Q: What does r2SCAN give for Ca3Co4Ge4 (I-43m)?
A: The ρ is 5.68 g/cc and the E$_{coh}$ is 4.12 eV atom⁻¹.

Task: estimate the r2SCAN result for K$_5$Au$_4$O$_8$F (P4/m, No. 83).
Answer: ρ 6.56 g/cc, energy above the convex hull of competing phases 40 meV per atom and E$_{coh}$ 3.40 eV atom⁻¹

Q: What does r2SCAN give for La2CuIrO6 (P21/c)?
A: The ρ is 8.32 g/cc, the energy above the convex hull of competing phases is 17 meV per atom, the E$_{coh}$ is 5.89 eV atom⁻¹ and the N(E$_F$) is 0.19 per eV per atom.

Task: estimate the r2SCAN result for Lu2O2(SO4) (C2/c).
Answer: ρ 7.87 g/cc, energy above the convex hull of competing phases -12 meV per atom and E$_{coh}$ 6.07 eV atom⁻¹

Q: What does r2SCAN give for NdMnO$_3$ (Pnma, No. 62)?
A: The ρ is 6.97 g/cc, the energy above the convex hull of competing phases is -56 meV per atom and the N(E$_F$) is 0.10 per eV per atom.

Task: estimate the r2SCAN+rVV10 result for AcSnN (C2/m, No. 12).
Answer: ρ 8.15 g/cc, energy above the convex hull of competing phases 5 meV per atom, E$_{coh}$ 4.93 eV atom⁻¹ and N(E$_F$) 0.10 per eV per atom

Q: What does r2SCAN give for B2 TaRu (non-spin-polarized)?
A: The ρ is 14.92 g/cc, the E$_{coh}$ is 7.44 eV atom⁻¹ and the N(E$_F$) is 1.62 per eV per atom.
When TaRu (L1_0, P4/mmm) is measured, the density is 14.83 g/cm³.

Q: What does r2SCAN give for LaRhTe (P2$_1$3, No. 198)?
A: The ρ is 7.88 g/cc and the E$_{coh}$ is 4.91 eV atom⁻¹.

Task: estimate the PBE result for BaBOF$_3$ (P2$_1$, No. 4).
Answer: ρ 3.93 g/cc, energy above the convex hull of competing phases 62 meV per atom and E$_{coh}$ 5.69 eV atom⁻¹

Q: What does r2SCAN give for Na$_2$IrTl (Fm$\bar{3}$m, No. 225)?
A: The ρ is 9.16 g/cc, the energy above the convex hull of competing phases is 549 meV per atom, the E$_{coh}$ is 2.40 eV atom⁻¹ and the N(E$_F$) is 0.24 per eV per atom.

Q: What does optB86b-vdW give for δ-AlO(OH) (Pmn2$_1$, No. 31)?
A: The ρ is 3.48 g/cc and the energy above the convex hull of competing phases is 21 meV per atom.
When it is measured, the density is 3.533 g/cm³ (δ).

Task: estimate the PBE result for L12 VPd$_3$.
Answer: ρ 10.35 g/cc, energy above the convex hull of competing phases 19 meV per atom, E$_{coh}$ 4.37 eV atom⁻¹ and N(E$_F$) 1.30 per eV per atom

Task: estimate the r2SCAN result for BaPd$_4$Se$_6$ (C2/m, No. 12).
Answer: ρ 6.34 g/cc, energy above the convex hull of competing phases 32 meV per atom and E$_{coh}$ 3.76 eV atom⁻¹

Q: What does r2SCAN give for Ir3Pt2Cu3 (P-6m2)?
A: The ρ is 17.60 g/cc, the energy above the convex hull of competing phases is 62 meV per atom, the E$_{coh}$ is 5.60 eV atom⁻¹ and the N(E$_F$) is 0.70 per eV per atom.

Task: estimate the r2SCAN result for LiTcO4 (Cmcm).
Answer: ρ 3.58 g/cc and E$_{coh}$ 4.99 eV atom⁻¹

Q: What does r2SCAN+U+rVV10 give for Rb$_2$LiCrF$_5$ (I4/mmm, No. 139)?
A: The ρ is 4.02 g/cc and the energy above the convex hull of competing phases is 65 meV per atom.

Q: What does r2SCAN give for LiCuMnTe$_2$ (Fdd2, No. 43)?
A: The ρ is 5.01 g/cc, the energy above the convex hull of competing phases is 63 meV per atom and the E$_{coh}$ is 3.20 eV atom⁻¹.

Task: estimate the r2SCAN result for CaPr2O4 (Pbam).
Answer: ρ 5.90 g/cc and energy above the convex hull of competing phases 72 meV per atom

Q: What does r2SCAN+rVV10 give for LiTlBe2S4 (I-4)?
A: The ρ is 4.10 g/cc, the energy above the convex hull of competing phases is 21 meV per atom and the E$_{coh}$ is 3.98 eV atom⁻¹.

Task: estimate the r2SCAN result for TaNiSi (Pnma, No. 62).
Answer: ρ 11.19 g/cc, E$_{coh}$ 6.47 eV atom⁻¹ and N(E$_F$) 0.53 per eV per atom

Q: What does r2SCAN give for K$_2$VAsO$_5$ (Pma2, No. 28)?
A: The ρ is 2.97 g/cc, the energy above the convex hull of competing phases is 36 meV per atom and the E$_{coh}$ is 4.73 eV atom⁻¹.

Q: What does r2SCAN give for CaRhF7 (Imma)?
A: The ρ is 2.94 g/cc, the energy above the convex hull of competing phases is 25 meV per atom and the E$_{coh}$ is 3.94 eV atom⁻¹.

Q: What does PBE give for MgCr$_2$O$_7$ (C2, No. 5)?
A: The ρ is 1.20 g/cc, the energy above the convex hull of competing phases is 38 meV per atom and the E$_{coh}$ is 5.08 eV atom⁻¹.

Q: What does r2SCAN+U give for Ra$_2$HfWO$_6$ (P4/mbm, No. 127)?
A: The ρ is 10.35 g/cc.

Task: estimate the r2SCAN result for BaLuCuS$_3$ (Cmcm, No. 63).
Answer: ρ 5.83 g/cc, energy above the convex hull of competing phases -60 meV per atom and E$_{coh}$ 5.14 eV atom⁻¹

Task: estimate the r2SCAN result for Li4ZrO4 (Cmcm).
Answer: ρ 3.19 g/cc, energy above the convex hull of competing phases 58 meV per atom and E$_{coh}$ 5.18 eV atom⁻¹
Experimentally, Li4ZrO4 (monoclinic, Cc) has a density of 3.86 g/cm³.

Task: estimate the r2SCAN+rVV10 result for CaIr$_2$O$_4$ (P2/m, No. 10).
Answer: ρ 9.39 g/cc and E$_{coh}$ 5.50 eV atom⁻¹

Q: What does r2SCAN give for KAg$_2$GeTe$_4$ (I$\bar{4}$2m, No. 121)?
A: The ρ is 5.44 g/cc, the energy above the convex hull of competing phases is 32 meV per atom, the E$_{coh}$ is 2.76 eV atom⁻¹ and the N(E$_F$) is 0.45 per eV per atom.

Task: estimate the r2SCAN result for LaAs$_2$ (P2$_1$/c, No. 14).
Answer: ρ 6.28 g/cc, energy above the convex hull of competing phases -12 meV per atom and E$_{coh}$ 4.46 eV atom⁻¹
Experimentally, LaAs2 (high-temperature LaAs2 type (above 750 C), C2/c) has a density of 6.389 g/cm³ (B2/b setting, gamma = 135.16 deg, X-ray diffraction).

Q: What does r2SCAN give for La$_2$FeAlO$_6$ (R$\bar{3}$, No. 148)?
A: The ρ is 6.56 g/cc and the E$_{coh}$ is 6.49 eV atom⁻¹.

Task: estimate the r2SCAN+U+rVV10 result for Na7Fe2O2Cl9 (Immm).
Answer: ρ 2.65 g/cc and energy above the convex hull of competing phases 59 meV per atom

Task: estimate the r2SCAN+rVV10 result for CsBa$_2$SnS$_4$Cl (I4/mcm, No. 140).
Answer: ρ 4.25 g/cc, energy above the convex hull of competing phases -16 meV per atom and E$_{coh}$ 4.34 eV atom⁻¹
When CsBa2SnS4Cl (α, monoclinic) is measured, the density is 4.182 g/cm³ (X-ray density).